First-principles data

We ran DFT-HSE06 on titanium-site cobalt (CoTi) in rutile titanium dioxide (charge +1, spin 1, about C1 symmetry, nucleus: Ti with 6 O at 1.82 to 2.17 Å, 2.17 Å from the atom with the most spin) (remark: this charge is never the stable one) and found that its net spin on the atom (in its Voronoi cell) is -0.014 electrons, its net s spin on the atom (in its PAW sphere) is -0.001 electrons, its net p spin on the atom (in its PAW sphere) is -0.002 electrons and its net d spin on the atom (in its PAW sphere) is -0.012 electrons.
When an arsenic–zinc defect pair (AsN–ZnGa) in gallium nitride (GaN) (charge 0, spin 1/2, about Cs symmetry, nucleus: N with 3 Ga at 1.92 to 1.93 Å and 1 Zn at 1.96 Å, 3.27 Å from the atom with the most spin) is calculated with r²SCAN on HSE06 geometries, the quadrupole coupling eQVzz/h of ¹⁴N is -0.70 MHz and the net spin on the atom (in its Voronoi cell) is 0.070 electrons.
When an In atom (bonded to 5 O at 2.10 to 2.24 Å) in a-In–Ga–Zn–O with cation ratio In:Ga:Zn = 1:1:4 (defect-free, melt-quenched sample 6) is calculated with DFT-r2SCAN (remark: such values missed their lab check, which had only other elements; a learned potential made the glass), the quadrupole coupling C_Q of ¹¹⁵In is -101 MHz and the field-gradient asymmetry η is 0.78.
When a free-standing La2O3 (0001) thin film of 6 cation layers (hexagonal, P-3m1) (indexed on a 3.9 × 3.9 × 6.1 Å cell, 2×2 cell, bare, doped with 2 N for O and 1 O vacancy per 53 Å² cell, dopants in the middle layers) is calculated with r²SCAN+rVV10 (remark: not checked against measurements), the mean number of cations bound to N is 6, the mean bond length of N is 2.695 Å, the mean Bader charge of N is -1.77 e, the shortest distance from N to N is 3.93 Å, the shortest distance from N to O vacancy is 2.88 Å and the mean change in the bond vectors far from the dopants is 0.04 Å.
When a single Pt adatom on 0.25 ML N/Pt(111) is calculated with r²SCAN+rVV10 (remark: this method missed its lab check on metal adatoms; the program warned about an electronic state; the added element's arrangement is assumed), the adsorption energy from the free atom (negative if bound) is -4.086 eV.
We ran DFT-HSE06 on interstitial oxygen near the interface between amorphous Al2O3 and the underlying amorphous InGaZnO4 (in a-InGaZnO4, 0.5 Å from interface 2, nearest neighbours 1 O + 1 Zn (q = +2) and 1 Al + 2 In + 1 Zn (q = -2)) (remark: one site in one model) and found that its net spin moment (charge state 0) is 0.00 μB, its length of the O atom's shortest bond, to O (charge state 0) is 1.456 Å and its intrinsic atomic orbital (IAO) charge of the O atom (charge state 0) is -0.43 e.
We ran ωB97X-D3(BJ) on the gas-phase ligand exchange Ni(dmap)2 + AlH3 → NiH(dmap) + AlH2(dmap) (dmap: 1-dimethylamino-2-propoxide) and found that its Ni-O distance (reacting bond in the first reactant) is 1.84 Å, its Ni-O Mayer bond order (reacting bond in the first reactant) is 1.19, its Hirshfeld charge on the Ni in the first reactant is 0.17 e, its Al-H distance (reacting bond in the second reactant) is 1.59 Å, its Al-H Mayer bond order (reacting bond in the second reactant) is 0.95 and its Hirshfeld charge on the Al in the second reactant is 0.49 e.
We ran DFT-r2SCAN on Mo-doped ZnO (P63mc, 6.25% of Zn sites substituted, 2.6×10²¹ cm⁻³) (q = 0 dopants in a periodic supercell, undoped-host r2SCAN lattice parameters, site symmetry C_s, scalar-relativistic) (remark: not checked against measurements; another form is close in energy, and other methods may prefer it) and found that its mean energy of the second-lowest majority-spin Mo d level in the conduction band (above the valence band edge) is 2.22 eV, its bottom of the second-lowest majority-spin Mo d level in the conduction band (above the valence band edge) is 1.79 eV, its top of the second-lowest majority-spin Mo d level in the conduction band (above the valence band edge) is 2.66 eV, its filling of the second-lowest majority-spin Mo d level in the conduction band is 100 % and its share on Mo of the second-lowest majority-spin Mo d level in the conduction band is 61 %.
We ran DFT-HSE06 on an O vacancy with added H and F near the interface of orthorhombic Hf0.5Zr0.5O2(100) on amorphous SiO2 (located 0.7 Å inside the orthorhombic Hf0.5Zr0.5O2 layer from interface 1) (remark: one site in one model; a lower state of another sort isn't counted; not checked against measurements) and found that its passivation reaction energy (negative if exothermic) exchanging atoms with H2 molecules and F2 molecules (Fermi level at mid-gap of orthorhombic Hf0.5Zr0.5O2) is -5.05 eV and its passivation reaction energy (negative if exothermic) from HF (Fermi level at mid-gap of orthorhombic Hf0.5Zr0.5O2) is -2.14 eV.
We ran binary-encounter-Bethe (BEB) theory on G0W0 levels//ωB97X-D3(BJ) on gaseous SeH(tBu) (name: (tert-butyl)hydridoselenium) (remark: this method missed its lab check) and found that its peak total electron-impact ionization cross section is 16.7 Å².
We ran HSE06-D3(BJ)//r²SCAN+rVV10 on a neutral Al atom on Ge's site in Ge(111) surface with H termination (surface supercell of 1.25 nm²) (remark: r2SCAN+rVV10 missed its lab check) and found that its segregation energy from the eighth atomic layer to the top atomic layer (negative if favourable) is 0.14 eV, its segregation energy from the eighth atomic layer to the second atomic layer (negative if favourable) is 0.09 eV, its segregation energy from the eighth atomic layer to the third atomic layer (negative if favourable) is 0.02 eV, its segregation energy from the eighth atomic layer to the fourth atomic layer (negative if favourable) is 0.03 eV and its segregation energy from the eighth atomic layer to the top atomic layer, with that site's H gone to the gas as ½ H2 (negative if favourable) is 0.19 eV.
When the reaction MoH2Cp2(g) + 2 SiH3N(CH3)2(g) → MoSi2(s) + 2 CpH(g) + 2 CH3NCH2(g) + 4 H2(g) is calculated with RPBE//rev-vdW-DF2 (remark: this method missed its lab check, putting depositions too far uphill), the electronic reaction energy is 0.86 eV, the reaction free energy with each gas at 1 bar (200 °C) is -2.62 eV, the reaction free energy with each gas at 1 bar (300 °C) is -3.27 eV and the reaction free energy with each gas at 1 bar (400 °C) is -3.91 eV.
When the etch step CH3Cl(g) → CH3 (on 1 Au) + Cl (on 3 Au) (CH3Cl breaking its C-Cl bond) on adsorbate-free Au(111) (cell area 1.16 nm²) is calculated with transition-state theory on RPBE//r²SCAN+rVV10 (remark: not checked against measurements), the log10 of the rate of crossing the barrier in s⁻¹ (from the gas at 1 Torr, per free site, 25 °C) is -31.9, the log10 of the rate of crossing the barrier in s⁻¹ (from the gas at 1 Torr, per free site, 250 °C) is -17.0 and the log10 of the rate of crossing the barrier in s⁻¹ (from the gas at 1 Torr, per free site, 600 °C) is -8.8.
We ran DD-PBE0 on HSE06 geometries on gallium-site titanium (TiGa) in gallium arsenide (GaAs) (charge 0, spin 1/2, about D2d symmetry, nucleus: Ga with 4 As at 2.45 to 2.46 Å, 4.04 Å from the atom with the most spin, mean of 8 alike) (remark: the isotropic part lacks core polarization) and found that its isotropic ⁶⁹Ga hyperfine coupling a is 71.6 MHz and its axial ⁶⁹Ga hyperfine coupling b (A∥ = a + 2b) is 1.82 MHz.
When the rhodium interstitial (Rh_i) in monoclinic hafnium oxide (P2_1/c, monoclinic) (charge +2, spin 1/2, about Ci symmetry, nucleus: O with 4 Hf at 2.18 to 2.28 Å, 2.61 Å from the atom with the most spin, mean of 2 alike) is calculated with DD-PBE0 on HSE06 geometries (remark: the sign means little, as η is near 1), the quadrupole coupling eQVzz/h of ¹⁷O is -1.74 MHz.
When zirconium nitride (ZrN) (Fm-3m, cubic) (compression ∥ [100], all other σ_ij = 0) is calculated with DFT-PBEsol, the true compressive stress (at 12% compressive strain) is 130.7 GPa.
When W-O bond breaking by F⁻(aq) in WO3 modeled as a WO2(OH)-OWO2OH cluster (3 extra explicit H2O, [etchant] = 1 M, incoming ligand coordinates to the metal first) is calculated with ωB97M-V/SMD//B3LYP-D4 (remark: this method missed its lab check; rough, as its top isn't a saddle; the metal has fewer neighbors than in many solids, so may react far more easily than its film; the metal may hold too few waters; ωB97M-V's barriers on metals are below measured ones; forms with a further bridge, which can be much lower, were left out), the Gibbs energy barrier at 25 °C (largest rise from the reactants or any minimum reached first) is 33.2 kJ/mol and the log10 of the Eyring rate per bond in s⁻¹ (25 °C, 1 mol/L of etchant) is 7.0.
We ran PBE0-D3(BJ)//ωB97X-D3(BJ) on the complex between the products WH4(O) and HF of the gas-phase WH3(O)F + H2 protolysis (singlet spin state) (remark: not checked against measurements) and found that its enthalpy at 298 K relative to the separated reactants is 125.8 kJ/mol.
When Ir(PF3) on Si-terminated IrSi(011) (cell axes b < a < c) pre-covered with 10.2 P/nm² (A = 1.57 nm²) is calculated with rev-vdW-DF2 (remark: this method missed its lab check on clean surfaces), the formation energy (against Ir(s), HF(g), PH3(g) and H2(g)) is -2.78 eV and the change in adsorption energy from the clean surface (positive if weaker) is -0.37 eV.
We ran r²SCAN on HSE06 geometries on a carbon–carbon defect pair (CO–CO) in α-alumina (R-3c, rhombohedral) (+1 charge state, S = 1/2, symmetry close to C1) and found that its net spin on all the Al atoms is 0.24 electrons, its net spin on all the C atoms is 0.62 electrons and its net spin on all the O atoms is 0.14 electrons.
We ran DFT-HSE06 on germanium-site rhodium (RhGe) in argutite (germanium dioxide) (charge 0, spin 1/2, about D2h symmetry, nucleus: O with 2 Ge at 1.88 Å and 1 Rh at 1.93 Å, 1.93 Å from the atom with the most spin, mean of 2 alike) and found that its principal ¹⁷O hyperfine value (smallest in size) is 7.73 MHz, its principal ¹⁷O hyperfine value (middle in size) is 8.64 MHz, its principal ¹⁷O hyperfine value (largest in size) is -38.3 MHz and its core-polarization part of the isotropic ¹⁷O hyperfine coupling is 12.3 MHz.
We ran DD-RSH-CAM on sulfur-site tin (SnS) in 3R-molybdenum disulfide (R3m, rhombohedral) (site 3a, first coordination shell 3 × Mo, average site–Mo distance 2.40 Å) and found that its classical barrier to nonradiative capture (electron capture at charge 0) is 1.22 eV.
We ran DD-r²SCAN on Al on Si's site next to interstitial Cr in diamond cubic Si (Fd-3m) (net spin 4 μB at charge +1 and 5 μB at charge 0) (remark: such values missed their lab check) and found that its emission width at 0 K (electron capture at charge +1) is 0.09 eV.
We ran r²SCAN-D4/SMD//B3LYP-D4 with no outer waters on the ligand exchange reaction [Ru(C3H4N2)(H2O)5]²⁺ + C3H4N2 → [Ru(C3H4N2)2(H2O)4]²⁺ + H2O in water (ligand, in any protonation state: pyrazole) (remark: the same calculation in ωB97M-V/SMD missed its lab check; the method's mean absolute error on like measurements is 10.1 log units) and found that its log10 of the binding constant at 25 °C is 10.9.